With HSE06 hybrid DFT, we obtain for C on O's site next to Zn on Ga's site in β-Ga2O3 [C2/m] (in its lowest form at each charge) (remark: the pair may not be bound; the supercell may bias an open shell's anisotropy; its two charges lie on unlike sites or axes; not checked against measurements) a CTL (0/-1) referenced to the valence band edge, cell volume changed hydrostatically by -1.5% of 3.063 eV, a CTL (0/-1) referenced to the valence band edge, cell volume changed hydrostatically by +1.5% of 3.026 eV, an ε(0/-1) − E_VBM at -2% biaxial (001) strain of 3.256 eV, an ε(0/-1) − E_VBM at +2% biaxial (001) strain of 2.788 eV, a (0/-1) charge transition level above the VBM at -1% strain under uniaxial stress along [100] of 3.042 eV and a (0/-1) charge transition level above the VBM at +1% strain under uniaxial stress along [100] of 3.044 eV.
Calculations on a Ga atom (bonded to 5 O; 3.26 Å from the defect) at interstitial H (charge -1; as H on metal; nearest metals Ga at 1.5 Å, Zn at 2.4 Å, Ga at 2.5 Å, Ga at 2.9 Å and Ga at 3.3 Å) in a-GaZnO (Ga:Zn = 2:1) with HSE06 on r²SCAN geometries (remark: such values missed their lab check; a learned potential made the glass; usually not the lowest form at this charge) yield a ⁷¹Ga quadrupolar coupling constant C_Q of 19.3 MHz.